Calculated properties

According to GGA-PBEsol, Cu₂NiSn (space group P4/nmm) (in the Ag₂NiSn lattice) has a mean distance to the nearest neighbour of 2.744 Å and a mean distance from the Cu site to its first shell of neighbours of 2.900 Å.

According to r²SCAN, InAl₃Sb₃As (space group P3m1) (+2% biaxial strain in (112̄0), no Poisson relaxation) has a mean distance to the nearest neighbour of 2.653 Å, a shortest distance from Sb to its first shell of neighbours of 2.690 Å and a longest distance from Sb to its first shell of neighbours of 2.873 Å.